First-principles data

## Ba6AgIn3 (P21/m)
r2SCAN results
plasma energy ħω_p: 1.53 eV
Fermi velocity v<sub>F</sub> (rms): 2.35 ×10⁵ m/s
figure of merit ρ<sub>0λ</sub>: 53.3 ×10⁻¹⁶ Ω m²
ħω_p,min: 1.19 eV
largest intraband plasma frequency: 1.68 eV
product of bulk resistivity and mean free path (ρ<sub>0λ</sub>) along the optimal axis: 45.2 ×10⁻¹⁶ Ω m²

## orthorhombic Ni<sub>3</sub>InAs (Pbcm)
r2SCAN results
plasma energy ħω_p: 3.28 eV
Fermi velocity v<sub>F</sub> (rms): 3.48 ×10⁵ m/s
figure of merit ρ<sub>0λ</sub>: 17.5 ×10⁻¹⁶ Ω m²
ħω_p,min: 2.42 eV
largest intraband plasma frequency: 3.92 eV
product of bulk resistivity and mean free path (ρ<sub>0λ</sub>) along the optimal axis: 13.0 ×10⁻¹⁶ Ω m²

## orthorhombic IrCuGa<sub>2</sub> (Cmme)
r2SCAN results
plasma energy ħω_p: 2.19 eV
Fermi velocity v<sub>F</sub> (rms): 4.99 ×10⁵ m/s
figure of merit ρ<sub>0λ</sub>: 57.8 ×10⁻¹⁶ Ω m²
ħω_p,min: 1.99 eV
largest intraband plasma frequency: 2.39 eV
product of bulk resistivity and mean free path (ρ<sub>0λ</sub>) along the optimal axis: 41.7 ×10⁻¹⁶ Ω m²

## rhombohedral Sc<sub>4</sub>Pd<sub>3</sub> (R-3m)
r2SCAN results
plasma energy ħω_p: 3.74 eV
Fermi velocity v<sub>F</sub> (rms): 3.83 ×10⁵ m/s
figure of merit ρ<sub>0λ</sub>: 14.2 ×10⁻¹⁶ Ω m²
ħω_p,min: 3.58 eV
largest intraband plasma frequency: 3.81 eV
product of bulk resistivity and mean free path (ρ<sub>0λ</sub>) along the optimal axis: 13.7 ×10⁻¹⁶ Ω m²

## monoclinic Zr<sub>2</sub>Ti<sub>4</sub>In<sub>3</sub>N<sub>3</sub> (C2/c)
r2SCAN results
plasma energy ħω_p: 2.31 eV
Fermi velocity v<sub>F</sub> (rms): 2.54 ×10⁵ m/s
figure of merit ρ<sub>0λ</sub>: 25.3 ×10⁻¹⁶ Ω m²
ħω_p,min: 2.25 eV
largest intraband plasma frequency: 2.34 eV
product of bulk resistivity and mean free path (ρ<sub>0λ</sub>) along the optimal axis: 24.0 ×10⁻¹⁶ Ω m²

## CaYPd2P2 (P-3m1)
r2SCAN results
plasma energy ħω_p: 4.03 eV
Fermi velocity v<sub>F</sub> (rms): 7.78 ×10⁵ m/s
figure of merit ρ<sub>0λ</sub>: 23.9 ×10⁻¹⁶ Ω m²
ħω_p,min: 0.65 eV
largest intraband plasma frequency: 4.91 eV
product of bulk resistivity and mean free path (ρ<sub>0λ</sub>) along the optimal axis: 16.1 ×10⁻¹⁶ Ω m²

## monoclinic YZrNbN<sub>3</sub> (P2<sub>1</sub>/m)
r2SCAN results
plasma energy ħω_p: 2.51 eV
Fermi velocity v<sub>F</sub> (rms): 3.21 ×10⁵ m/s
figure of merit ρ<sub>0λ</sub>: 26.0 ×10⁻¹⁶ Ω m²
ħω_p,min: 1.70 eV
largest intraband plasma frequency: 3.16 eV
product of bulk resistivity and mean free path (ρ<sub>0λ</sub>) along the optimal axis: 16.4 ×10⁻¹⁶ Ω m²

## monoclinic Ca<sub>2</sub>Ir<sub>2</sub>ZnIn<sub>3</sub> (Cm)
r2SCAN results
plasma energy ħω_p: 4.22 eV
Fermi velocity v<sub>F</sub> (rms): 5.52 ×10⁵ m/s
figure of merit ρ<sub>0λ</sub>: 16.7 ×10⁻¹⁶ Ω m²
ħω_p,min: 2.26 eV
largest intraband plasma frequency: 4.99 eV
product of bulk resistivity and mean free path (ρ<sub>0λ</sub>) along the optimal axis: 11.5 ×10⁻¹⁶ Ω m²

## monoclinic Tl<sub>2</sub>SrV<sub>3</sub>F<sub>12</sub> (C2/m)
r2SCAN+U results
plasma energy ħω_p: 0.75 eV
Fermi velocity v<sub>F</sub> (rms): 1.45 ×10⁵ m/s
figure of merit ρ<sub>0λ</sub>: 152 ×10⁻¹⁶ Ω m²
ħω_p,min: 0.03 eV
largest intraband plasma frequency: 1.30 eV
product of bulk resistivity and mean free path (ρ<sub>0λ</sub>) along the optimal axis: 51.5 ×10⁻¹⁶ Ω m²

## orthorhombic La<sub>3</sub>Pt<sub>2</sub>Sn<sub>3</sub> (Cmcm)
r2SCAN results
plasma energy ħω_p: 2.43 eV
Fermi velocity v<sub>F</sub> (rms): 4.24 ×10⁵ m/s
figure of merit ρ<sub>0λ</sub>: 37.2 ×10⁻¹⁶ Ω m²
ħω_p,min: 1.77 eV
largest intraband plasma frequency: 2.91 eV
product of bulk resistivity and mean free path (ρ<sub>0λ</sub>) along the optimal axis: 27.9 ×10⁻¹⁶ Ω m²

## ruthenium zinc silicide (RuZnSi4) (I4/mcm)
r2SCAN results
plasma energy ħω_p: 2.10 eV
Fermi velocity v<sub>F</sub> (rms): 6.13 ×10⁵ m/s
figure of merit ρ<sub>0λ</sub>: 70.7 ×10⁻¹⁶ Ω m²
ħω_p,min: 1.48 eV
largest intraband plasma frequency: 2.97 eV
product of bulk resistivity and mean free path (ρ<sub>0λ</sub>) along the optimal axis: 38.1 ×10⁻¹⁶ Ω m²

## terbium nickel silicide (TbNi10Si2) (P4/nmm)
r2SCAN results
plasma energy ħω_p: 2.78 eV
Fermi velocity v<sub>F</sub> (rms): 2.06 ×10⁵ m/s
figure of merit ρ<sub>0λ</sub>: 15.7 ×10⁻¹⁶ Ω m²
ħω_p,min: 2.56 eV
largest intraband plasma frequency: 2.89 eV
product of bulk resistivity and mean free path (ρ<sub>0λ</sub>) along the optimal axis: 14.6 ×10⁻¹⁶ Ω m²

## monoclinic SrLa<sub>5</sub>Te<sub>6</sub> (C2/m)
r2SCAN+rVV10 results
plasma energy ħω_p: 3.65 eV
Fermi velocity v<sub>F</sub> (rms): 5.43 ×10⁵ m/s
figure of merit ρ<sub>0λ</sub>: 21.1 ×10⁻¹⁶ Ω m²
ħω_p,min: 3.39 eV
largest intraband plasma frequency: 3.93 eV
product of bulk resistivity and mean free path (ρ<sub>0λ</sub>) along the optimal axis: 18.6 ×10⁻¹⁶ Ω m²

## Mn2OF3 (C2/m)
r2SCAN+U results
plasma energy ħω_p: 0.33 eV
Fermi velocity v<sub>F</sub> (rms): 0.81 ×10⁵ m/s
figure of merit ρ<sub>0λ</sub>: 399 ×10⁻¹⁶ Ω m²
ħω_p,min: 0.19 eV
largest intraband plasma frequency: 0.51 eV
product of bulk resistivity and mean free path (ρ<sub>0λ</sub>) along the optimal axis: 200 ×10⁻¹⁶ Ω m²

## trigonal MnCo<sub>3</sub>Ga<sub>2</sub> (P-3m1)
r2SCAN results
plasma energy ħω_p: 2.87 eV
Fermi velocity v<sub>F</sub> (rms): 2.42 ×10⁵ m/s
figure of merit ρ<sub>0λ</sub>: 17.0 ×10⁻¹⁶ Ω m²
ħω_p,min: 0.57 eV
largest intraband plasma frequency: 3.49 eV
product of bulk resistivity and mean free path (ρ<sub>0λ</sub>) along the optimal axis: 11.5 ×10⁻¹⁶ Ω m²

## MgAg9Ga2 (P4/mmm)
r2SCAN results
plasma energy ħω_p: 6.98 eV
Fermi velocity v<sub>F</sub> (rms): 10.5 ×10⁵ m/s
figure of merit ρ<sub>0λ</sub>: 11.2 ×10⁻¹⁶ Ω m²
ħω_p,min: 6.29 eV
largest intraband plasma frequency: 7.30 eV
product of bulk resistivity and mean free path (ρ<sub>0λ</sub>) along the optimal axis: 10.3 ×10⁻¹⁶ Ω m²

## tetragonal Pa<sub>2</sub>GeAs<sub>3</sub> (P-4m2)
r2SCAN results
plasma energy ħω_p: 3.36 eV
Fermi velocity v<sub>F</sub> (rms): 4.35 ×10⁵ m/s
figure of merit ρ<sub>0λ</sub>: 20.9 ×10⁻¹⁶ Ω m²
ħω_p,min: 1.92 eV
largest intraband plasma frequency: 3.89 eV
product of bulk resistivity and mean free path (ρ<sub>0λ</sub>) along the optimal axis: 15.9 ×10⁻¹⁶ Ω m²

## tetragonal La<sub>2</sub>ScMg<sub>3</sub> (P4/mmm)
r2SCAN results
plasma energy ħω_p: 2.59 eV
Fermi velocity v<sub>F</sub> (rms): 2.81 ×10⁵ m/s
figure of merit ρ<sub>0λ</sub>: 23.3 ×10⁻¹⁶ Ω m²
ħω_p,min: 2.17 eV
largest intraband plasma frequency: 2.77 eV
product of bulk resistivity and mean free path (ρ<sub>0λ</sub>) along the optimal axis: 20.3 ×10⁻¹⁶ Ω m²

## tetragonal Y<sub>5</sub>IrPd<sub>4</sub> (P4/mmm)
r2SCAN results
plasma energy ħω_p: 5.56 eV
Fermi velocity v<sub>F</sub> (rms): 6.74 ×10⁵ m/s
figure of merit ρ<sub>0λ</sub>: 11.1 ×10⁻¹⁶ Ω m²
ħω_p,min: 5.20 eV
largest intraband plasma frequency: 5.74 eV
product of bulk resistivity and mean free path (ρ<sub>0λ</sub>) along the optimal axis: 10.1 ×10⁻¹⁶ Ω m²

## tetragonal MgPd<sub>2</sub>Cu (I4/mmm)
r2SCAN results
plasma energy ħω_p: 5.46 eV
Fermi velocity v<sub>F</sub> (rms): 9.18 ×10⁵ m/s
figure of merit ρ<sub>0λ</sub>: 15.5 ×10⁻¹⁶ Ω m²
ħω_p,min: 5.20 eV
largest intraband plasma frequency: 5.59 eV
product of bulk resistivity and mean free path (ρ<sub>0λ</sub>) along the optimal axis: 15.0 ×10⁻¹⁶ Ω m²

## monoclinic AgGa<sub>2</sub>Al<sub>3</sub> (C2/m)
r2SCAN results
plasma energy ħω_p: 8.43 eV
Fermi velocity v<sub>F</sub> (rms): 11.3 ×10⁵ m/s
figure of merit ρ<sub>0λ</sub>: 8.41 ×10⁻¹⁶ Ω m²
ħω_p,min: 7.90 eV
largest intraband plasma frequency: 8.76 eV
product of bulk resistivity and mean free path (ρ<sub>0λ</sub>) along the optimal axis: 8.03 ×10⁻¹⁶ Ω m²

## tetragonal PdGe<sub>4</sub> (P4/nbm)
r2SCAN+rVV10 results
plasma energy ħω_p: 6.08 eV
Fermi velocity v<sub>F</sub> (rms): 8.54 ×10⁵ m/s
figure of merit ρ<sub>0λ</sub>: 12.1 ×10⁻¹⁶ Ω m²
ħω_p,min: 5.82 eV
largest intraband plasma frequency: 6.21 eV
product of bulk resistivity and mean free path (ρ<sub>0λ</sub>) along the optimal axis: 11.9 ×10⁻¹⁶ Ω m²

## Sr2NiNbO6 (C2/m)
r2SCAN+U results
plasma energy ħω_p: 2.69 eV
Fermi velocity v<sub>F</sub> (rms): 4.95 ×10⁵ m/s
figure of merit ρ<sub>0λ</sub>: 34.5 ×10⁻¹⁶ Ω m²
current spin polarisation P: 100 %

## tetragonal ordered SnAs<sub>0.8</sub>P<sub>0.2</sub> (I4/mmm)
r2SCAN results
plasma energy ħω_p: 8.42 eV
Fermi velocity v<sub>F</sub> (rms): 14.3 ×10⁵ m/s
figure of merit ρ<sub>0λ</sub>: 10.1 ×10⁻¹⁶ Ω m²
ħω_p,min: 7.81 eV
largest intraband plasma frequency: 8.70 eV
product of bulk resistivity and mean free path (ρ<sub>0λ</sub>) along the optimal axis: 9.51 ×10⁻¹⁶ Ω m²